Simulation summary

Within r2SCAN, monoclinic Ba₃Ga₂Ge₂ (space group C2/m, no. 12) is found to have a colour CIELAB (L*) of 71, a colour CIELAB (a*) of -2, a colour CIELAB (b*) of -2 and a colour CIELAB (C*) of 3.
monoclinic C₄H₁₆Cl₂N₂O₁₀ (space group P2₁/c, no. 14) was studied in r2SCAN+rVV10, where its mean Bader basin volume (C) equals 7.8 Å³, its mean Bader basin volume (H) equals 3.8 Å³, its mean Bader basin volume (O) equals 16.6 Å³, its mean Bader basin volume (N) equals 10.1 Å³ and its mean Bader basin volume (Cl) equals 5.4 Å³.
Within r2SCAN+SOC, AgIO3 (space group Pbca) is found to have a valence spin splitting of 0.00 meV, a valence spin splitting coefficient α of 0.00 eV Å, a conduction spin splitting of 0.00 meV and a conduction spin splitting coefficient α of 0.00 eV Å.
tetragonal LaPdAgSi₂ (space group I-4m2, no. 119) was studied in r2SCAN, where its absorption of a small sphere in water (400 to 700 nm) equals 19 μm²/μm³ and its absorption of a small sphere in water (700 to 1350 nm) equals 8.2 μm²/μm³.
Within r2SCAN+rVV10, rhombohedral Ba₂RhP (space group R3m, no. 160) is found to have a bulk modulus of 23 GPa.
triclinic Zr₁₃Fe₂ (space group P-1, no. 2) was studied in r2SCAN, where its formation energy equals 0.04 eV per atom.
Within r2SCAN, orthorhombic Mg₅Sn₆ (space group Immm, no. 71) is found to have a mean Bader charge (Mg) of 1.49 e and a mean Bader charge (Sn) of -1.24 e.
orthorhombic LaPtGe₂ (space group Immm, no. 71) was studied in r2SCAN, where its absorption of a small sphere in water (400 to 700 nm) equals 13 μm²/μm³ and its absorption of a small sphere in water (700 to 1350 nm) equals 5.8 μm²/μm³.
Within r2SCAN+U, triclinic K₃TiF₆ (space group P-1, no. 2) is found to have a volume of 16.9 Å³ per atom.
monoclinic Rb₂Hg₂TeO₆ (space group C2/m, no. 12) was studied in r2SCAN, where its nearest neighbours (Te–O) equals 1.95 Å, its nearest neighbours (Hg–O) equals 2.32 Å and its nearest neighbours (Rb–O) equals 2.86 Å.
orthorhombic TlCuPaSe₃ (space group Cmcm, no. 63) was studied in r2SCAN+rVV10 shifted to the HSE06 gap, where its calculated onset above band gap equals 0.14 eV, its onset of direct absorption at 10 per μm equals 3.84 eV, its direct absorption at 589 nm equals 0.00 per μm and its efficiency of an ideal solar cell 0.5 μm thick by direct absorption equals 14.8 %.
MgInAlTe4 (space group I-4) was studied in r2SCAN+rVV10, where its shear modulus equals 16.2 GPa, its Young's modulus equals 41.1 GPa, its Poisson ratio equals 0.27, its density equals 4.79 g/cm³, its hydrostatic bulk modulus equals 29.9 GPa and its universal anisotropy index equals 0.97.
Within r2SCAN, Hf4Pd15Al (space group P4/mmm) is found to have a states at Fermi level with spin-orbit coupling of 0.09 per eV per atom.
orthorhombic Sr₂LaTaN₄ (space group Pmn2₁, no. 31) was studied in r2SCAN, where its distance to the next valence band equals 0.14 eV.
cubic HoNi₄Au (space group F-43m, no. 216) was studied in r2SCAN, where its electrons per atom (filled shells, Ho 5d) equals 2.6, its band centre from the Fermi level (filled shells, Ho 5d) equals -2.79 eV, its electrons per atom (filled shells, Ni 3d) equals 8.9, its band centre from the Fermi level (filled shells, Ni 3d) equals -1.60 eV, its electrons per atom (filled shells, Au 5d) equals 9.6 and its band centre from the Fermi level (filled shells, Au 5d) equals -4.70 eV.
cubic Fr₂NaEuF₆ (space group Fm-3m, no. 225) was studied in r2SCAN, where its other spins edge below the valence band top equals 1.72 eV and its other spins edge above the conduction band bottom equals 3.75 eV.
monoclinic Ni₃IrTe₈ (space group C2/m, no. 12) was studied in r2SCAN+rVV10, where its electrons per atom (filled shells, Ni 3d) equals 8.8, its band centre from the Fermi level (filled shells, Ni 3d) equals -2.54 eV, its electrons per atom (filled shells, Ir 5d) equals 8.1, its band centre from the Fermi level (filled shells, Ir 5d) equals -3.08 eV, its electrons per atom (filled shells, Te 5s) equals 1.9 and its band centre from the Fermi level (filled shells, Te 5s) equals -11.78 eV.
orthorhombic Hf₂Ir₅Ge (space group Pbam, no. 55) was studied in r2SCAN, where its unscreened plasma energy of free electrons equals 2.47 eV, its least unscreened plasma energy over polarisations equals 1.87 eV, its lowest plasmon equals 15.53 eV, its sunlight absorbed by an opaque piece equals 47 %, its daylight through a 10 nm film equals 17 % and its width of hyperbolic range equals 0.00 eV.
C8HF7N2 (space group P32) was studied in r2SCAN+rVV10, where its volume equals 11.4 Å³ per atom.
Within HSE06, orthorhombic perovskite potassium niobate is found to have a calculated least direct gap of 4.36 eV and a calculated band gap with spin-orbit coupling of 3.41 eV.
Within r2SCAN, WPt5 (space group Cmmm) is found to have a mean Bader charge (W) of 1.47 e and a mean Bader charge (Pt) of -0.29 e.
Within r2SCAN, LaAgPb (space group P63mc) is found to have an absorption of a small sphere in water (400 to 700 nm) of 15 μm²/μm³ and an absorption of a small sphere in water (700 to 1350 nm) of 2.6 μm²/μm³.
monoclinic EuB₂S₄ (space group P2₁/c, no. 14) was studied in r2SCAN, where its mean Bader charge (Eu) equals 1.54 e, its mean Bader charge (B) equals 1.65 e and its mean Bader charge (S) equals -1.21 e.
Within r2SCAN, YPd2AgGa2 (space group P-3m1) is found to have an electrons per atom (filled shells, Y 4d) of 1.9, a band centre from the Fermi level (filled shells, Y 4d) of -2.51 eV, an electrons per atom (filled shells, Pd 4d) of 9.3, a band centre from the Fermi level (filled shells, Pd 4d) of -3.43 eV, an electrons per atom (filled shells, Ag 4d) of 9.7 and a band centre from the Fermi level (filled shells, Ag 4d) of -5.26 eV.